Computed values

Calculations on the reaction Br* + H* → HBr (ligand's removal by adsorbed hydrogen; following HBr → Br* + H*) on clean Ta(110) (1.23 nm² surface cell) with r2SCAN+rVV10 (remark: not checked against measurements; no saddle was found) yield an E_act of 4.16 eV.
With ωB97M-V//ωB97X-D3(BJ), we obtain for the gas-phase dissociation of the Y(OAc)3⁺ cation to Y(OAc)2 plus a rearranged OAc⁺ (remark: not checked against measurements) an energy change on dissociation at 0 K of 4.05 eV.
Calculations on Zr single atom + V_S(top) + V_S(bottom), nearest pair, in free-standing 1T-SnS2 monolayer with HSE06+rVV10 on r2SCAN+rVV10 geometries (remark: the same calculation in r2SCAN+rVV10 missed its lab check) yield a transition-state energy for penetration relative to the free atom of -5.93 eV and an energy at the top of the pass-through path measured from the adatom state on the pristine monolayer of 0.23 eV.
Calculations on a Sc atom (bonded to H and 11 C, and to Cu of the surface) of intact adsorbed ScCp3 on clean Cu(111) (adsorbed at a surface density of 1.14 × 10¹⁴ per cm²) with PBEsol ΔSCF on r2SCAN+rVV10 geometries (remark: not checked against measurements; partly dissociated, with a bond stretched by over 18%; less sure for a transition metal in a compound) yield a core-level Sc 2p3/2 binding-energy shift (relative to Sc bonded to 15 C in gaseous ScCp3, after adding the adsorbate-free surface's work function) of -1.34 eV.